Calculated properties

## Nb$_4$SiS$_8$ [F$\bar{4}$3m, cubic]
r2SCAN+rVV10 results
magnetic moment per atom: 0.0 μB/atom

## C$_6$Te$_2$F$_{12}$ [P2$_1$/c, monoclinic]
diffusion Monte Carlo on cohesion (with LDA's fixed nodes, against r2SCAN+rVV10) results
DMC correction to the cohesive energy: -0.13 eV atom⁻¹

## CoMnFeCrN$_4$ [P4/nmm, tetragonal]
DFT (r2SCAN) results
heat of formation: -0.3 eV atom⁻¹

## ZrCo$_3$(0001) [R$\bar{3}$m, rhombohedral]
DFT (r2SCAN) results
surface energy per unit area: 2.3 J/m²

## CrRu$_4$Ga$_3$ [I4/mmm, tetragonal]
DFT (r2SCAN) results
G-modulus: 106 GPa
elastic modulus: 273 GPa

## Mo$_3$As$_5$ [P$\bar{6}$m2, hexagonal]
r2SCAN+rVV10 results
volumetric mass density: 7.76 g/cm3
ΔE vs. competing phases: 230 meV per atom
cohesive energy E$_c$: 4.24 eV atom⁻¹
DOS at the Fermi level: 0.67 per eV per atom

## Cd$_3$Se$_2$S(13$\bar{3}$) [Cc, monoclinic]
r2SCAN+rVV10 results
surface energy per unit area: 0.5 J/m²

## PdTe6O13 [R-3]
HSE06+D3 results
theoretical direct gap E$_g$^dir: 3.37 eV
volumetric mass density: 6.28 g/cm3
ΔE vs. competing phases: 48 meV per atom

## HfMnNiZn$_2$Ge$_4$ [Amm2, orthorhombic]
DFT (r2SCAN) results
magnetic moment per atom: 0.0 μB/atom

## Ni2Ga2O5 [Pmma]
r2SCAN+U results
volumetric mass density: 6.22 g/cm3
ΔE vs. competing phases: 30 meV per atom

## Li2CuAs [F-43m]
HSE06 under pressure (with r2SCAN's cells and pressures) results
HSE06 volume deformation potential of the minimum direct band gap: -6.01 eV

## HfGe$_2$N$_4$ [Pnma, orthorhombic]
DFT (r2SCAN) results
heat of formation: -0.7 eV atom⁻¹